First-principles data

compound; system; theory; remark; result
dissociation of adsorbed SiFN(CH3)2 into adsorbed SiN(CH3)2 and F on Mo/Si-terminated tetragonal MoSi2(110); -; r2SCAN+rVV10//rev-vdW-DF2; the same calculation in rev-vdW-DF2 missed its lab check; activation energy from the adsorbed reactant 0.97 eV
reaction SiH2I2* → SiHI2* + H* on Si-terminated PtSi(011) (axes b < a < c) precovered with 3.8 CH2CHCH2 per nm²; in-plane cell area 1.58 nm²; rev-vdW-DF2; "this method missed its lab check on clean surfaces' barriers; the barrier may be too high, as the path starts above the reactants' lowest state; the layer rearranges into a higher form than its reference, and a lower one may exist"; "activation energy from the adsorbed reactant 1.03 eV; reverse activation energy relative to the separately adsorbed products 1.60 eV; ETS − E(gas-phase reactant) 0.51 eV"
surface reaction SiH3I_ads → SiH3_ads + I_ads on CoSi2(110), Co/Si termination; -; RPBE//rev-vdW-DF2; it probably has a faster way to split; "activation energy from the adsorbed reactant 0.09 eV; ETS − E(gas-phase reactant) -0.45 eV"
reaction Ti(N(CH3)2)CpN* → Ti(N(CH3)2)(Cp)* + N* on N/Ti-terminated TiN(100); -; optB88-vdW//rev-vdW-DF2; the same calculation in rev-vdW-DF2 missed its lab check; activation energy from the adsorbed reactant 2.83 eV